transition-state theory on rev-vdW-DF2//r2SCAN+rVV10 (no better than guessing on published processes) gives the initial uptake of HfCl4 after the inhibitor 2,2,6,6-tetramethyl-3,5-heptanedione (enol) (100 Pa; a layer with a one-molecule gap in each cell wherever it stays) on bare copper(111) versus amorphous SiO₂, OH coverage 4.1 nm⁻² (p_precursor = 10 Pa) (remark: this method missed its lab check on sticking probabilities; first steps on ideal surfaces, not a film's selectivity; one patch of a glass that a learned potential made; the limits are for a further step that takes 1 s or no time; the slab has a lower form; this approach missed its lab check on selectivity; uptake on Cu(111) is rough; uptake on SiO2 may be too low) a log10 uptake-rate ratio, Cu(111) over SiO₂, at 150 °C (lower bound) of -8.7, a log10 uptake-rate ratio, Cu(111) over SiO₂, at 250 °C (lower bound) of -9.8, a log10 uptake-rate ratio, Cu(111) over SiO₂, at 350 °C (lower bound) of -10.1, a log10(uptake rate on Cu(111) / uptake rate on SiO₂) at 150 °C, upper limit of 0.1, a log10(uptake rate on Cu(111) / uptake rate on SiO₂) at 250 °C, upper limit of 0.4 and a log10(uptake rate on Cu(111) / uptake rate on SiO₂) at 350 °C, upper limit of 0.9.